First-principles data

- stibnite Sb2S3 [Pnma], interstitial Ti: DD-RSH-CAM (remark: the guest may have taken a host atom's site; this charge state isn't settled) nearest-neighbor Ti-S distance (charge state 0) 2.37 angstrom